Calculated properties

Compound  Symmetry  Functional  Result
trigonal RbKSeO₃  P3̄m1  r2SCAN  electrons per atom (filled shells, Rb 4p) 6.0; band centre from the valence band top (filled shells, Rb 4p) -9.34 eV; electrons per atom (filled shells, K 3p) 6.0; band centre from the valence band top (filled shells, K 3p) -11.65 eV; electrons per atom (filled shells, Se 4p) 2.2; band centre from the valence band top (filled shells, Se 4p) -4.41 eV
orthorhombic ScPt₂In₂  Pmmn  r2SCAN  electrons per atom (filled shells, Sc 3d) 1.7; band centre from the Fermi level (filled shells, Sc 3d) -2.64 eV; electrons per atom (filled shells, Pt 5d) 9.0; band centre from the Fermi level (filled shells, Pt 5d) -3.48 eV; electrons per atom (filled shells, In 5s) 1.2; band centre from the Fermi level (filled shells, In 5s) -5.95 eV
ScVFe  Imma  r2SCAN  electrons per atom (filled shells, Sc 3d) 1.9; band centre from the Fermi level (filled shells, Sc 3d) -1.38 eV; electrons per atom (filled shells, V 3d) 4.0; band centre from the Fermi level (filled shells, V 3d) -1.58 eV; electrons per atom (filled shells, Fe 3d) 6.7; band centre from the Fermi level (filled shells, Fe 3d) -2.48 eV
tetragonal Hf₄TaRu₅  P4/mmm  r2SCAN  electrons per atom (filled shells, Hf 5d) 2.9; band centre from the Fermi level (filled shells, Hf 5d) -3.35 eV; electrons per atom (filled shells, Ta 5d) 3.7; band centre from the Fermi level (filled shells, Ta 5d) -3.76 eV; electrons per atom (filled shells, Ru 4d) 7.3; band centre from the Fermi level (filled shells, Ru 4d) -3.27 eV
triclinic Mg₄GaBi₂  P1  r2SCAN  electrons per atom (filled shells, Bi 6p) 4.2; band centre from the Fermi level (filled shells, Bi 6p) -2.76 eV
tetragonal Sr₂MnRh₄Sb₃  P4̄m2  r2SCAN  electrons per atom (filled shells, Mn 3d) 5.5; band centre from the Fermi level (filled shells, Mn 3d) -3.10 eV; electrons per atom (filled shells, Rh 4d) 8.6; band centre from the Fermi level (filled shells, Rh 4d) -2.54 eV; electrons per atom (filled shells, Sb 5s) 1.6; band centre from the Fermi level (filled shells, Sb 5s) -10.21 eV
orthorhombic CuMnGeS₄  Imma  r2SCAN  electrons per atom (filled shells, Cu 3d) 9.6; band centre from the Fermi level (filled shells, Cu 3d) -2.58 eV; electrons per atom (filled shells, Mn 3d) 5.3; band centre from the Fermi level (filled shells, Mn 3d) -3.71 eV; electrons per atom (filled shells, Ge 4s) 1.4; band centre from the Fermi level (filled shells, Ge 4s) -9.63 eV
orthorhombic YMnGaO₅  Pbam  r2SCAN+U  electrons per atom (filled shells, Ga 4p) 0.7; band centre from the valence band top (filled shells, Ga 4p) -3.49 eV; electrons per atom (filled shells, O 2p) 4.9; band centre from the valence band top (filled shells, O 2p) -2.39 eV